Crystal, Case, Functional, Remark, Result
"3-atom Ti cluster on Ru(0001), with a full layer of H in fcc hollows", "best structure found, including reacted configurations", r2SCAN+rVV10, "this method missed its lab check; it reacts with the surface, and a lower structure may well be missing", E_b/n relative to isolated adatoms (positive = attractive) 0.53 eV; formation energy per atom relative to the bulk metal -0.58 eV; E_b/n relative to isolated gas-phase atoms (positive = bound) 5.46 eV
cluster of 2 Al atoms on TiN(111) where the next N layer is replaced in full by O, "most stable configuration found, no reaction with the surface", r2SCAN+rVV10, this method missed its lab check; an idealized termination, E_b/n relative to isolated adatoms (positive = attractive) -0.20 eV; detachment energy of one atom to an isolated adatom -0.40 eV; formation energy per atom relative to the bulk metal 0.21 eV; E_b/n relative to isolated gas-phase atoms (positive = bound) 3.53 eV
a 4-atom Ti cluster on α-cristobalite SiO2(101) with 4.9 single silanols per nm², "lowest form found, unreacted with the surface", rev-vdW-DF2, the same calculation in r2SCAN+rVV10 missed its lab check; may include a change of the surface itself; rests on an intact structure that is metastable against reacting with the surface, E_b/n relative to isolated adatoms (positive = attractive) 1.90 eV; detachment energy of one atom to an isolated adatom 2.76 eV; formation energy per atom relative to the bulk metal 2.25 eV; E_b/n relative to isolated gas-phase atoms (positive = bound) 3.13 eV; dissociation energy into adsorbed 2-atom and 2-atom clusters 1.18 eV
3-atom iridium nucleus on the clean NiAl(110) surface, "most stable configuration found, no reaction with the surface", RPBE, the same calculation in r2SCAN+rVV10 missed its lab check, E_b/n relative to isolated adatoms (positive = attractive) 0.44 eV; detachment energy of one atom to an isolated adatom 0.90 eV; formation energy per atom relative to the bulk metal 1.14 eV; E_b/n relative to isolated gas-phase atoms (positive = bound) 5.39 eV
Mo_6 on fully CH3-terminated Si(111) (one CH3 on each top Si atom), "most stable configuration found, no reaction with the surface", GGA-PBEsol, the same calculation in r2SCAN+rVV10 missed its lab check; an atom lies within the surface; includes the cost of raising sunken adatoms to the surface; rests on an intact structure that is metastable against reacting with the surface, E_b/n relative to isolated adatoms (positive = attractive) 0.57 eV; detachment energy of one atom to an isolated adatom 2.32 eV
adsorbed tin cluster of 2 atoms on clean distorted cubic TaN(100), "most stable configuration found, no reaction with the surface", GGA-PBEsol, "the same calculation in r2SCAN+rVV10 missed its lab check; a soft, vacancy-free slab, unlike the real crystal", E_b/n relative to isolated adatoms (positive = attractive) 0.04 eV; detachment energy of one atom to an isolated adatom 0.09 eV
Mo_5 on single-layer WSe2, "most stable configuration found, no reaction with the surface", GGA-PBEsol, the same calculation in r2SCAN+rVV10 missed its lab check, E_b/n relative to isolated adatoms (positive = attractive) 3.14 eV; formation energy per atom relative to the bulk metal 3.02 eV; E_b/n relative to isolated gas-phase atoms (positive = bound) 4.10 eV
4-atom tungsten cluster on the (111) surface of iridium, "most stable configuration found, no reaction with the surface", GGA-PBEsol, the same calculation in r2SCAN+rVV10 missed its lab check, E_b/n relative to isolated adatoms (positive = attractive) 0.31 eV; detachment energy of one atom to an isolated adatom 0.33 eV; formation energy per atom relative to the bulk metal 1.42 eV; E_b/n relative to isolated gas-phase atoms (positive = bound) 7.72 eV; dissociation energy into adsorbed 2-atom and 2-atom clusters 1.74 eV
a 5-atom Al cluster on bare β-Mo2N(001), "lowest form found, unreacted with the surface", GGA-PBEsol, the same calculation in r2SCAN+rVV10 missed its lab check, E_b/n relative to isolated adatoms (positive = attractive) 0.20 eV; detachment energy of one atom to an isolated adatom 0.30 eV; formation energy per atom relative to the bulk metal -0.55 eV; E_b/n relative to isolated gas-phase atoms (positive = bound) 4.36 eV; dissociation energy into adsorbed 3-atom and 2-atom clusters 0.56 eV
4-atom molybdenum nucleus on the clean AlN(10-10) surface, "most stable configuration found, no reaction with the surface", HSE06+D3(BJ)//r2SCAN+rVV10, the same calculation in r2SCAN+rVV10 missed its lab check; the flat form isn't level, E_b/n relative to isolated adatoms (positive = attractive) 1.46 eV; E_b/n relative to isolated gas-phase atoms (positive = bound) 3.81 eV; dissociation energy into adsorbed 2-atom and 2-atom clusters 1.68 eV
a 5-atom Ag cluster on Cu(111), "lowest form found, unreacted with the surface", r2SCAN+rVV10, this method missed its lab check, E_b/n relative to isolated adatoms (positive = attractive) 0.18 eV; detachment energy of one atom to an isolated adatom 0.35 eV; formation energy per atom relative to the bulk metal 0.26 eV; E_b/n relative to isolated gas-phase atoms (positive = bound) 2.91 eV; dissociation energy into adsorbed 3-atom and 2-atom clusters 0.52 eV
Rh_6 on single-layer MoSe2, "most stable configuration found, no reaction with the surface", r2SCAN+rVV10, this method missed its lab check, E_b/n relative to isolated adatoms (positive = attractive) 0.97 eV; detachment energy of one atom to an isolated adatom 1.71 eV; formation energy per atom relative to the bulk metal 2.13 eV; E_b/n relative to isolated gas-phase atoms (positive = bound) 3.66 eV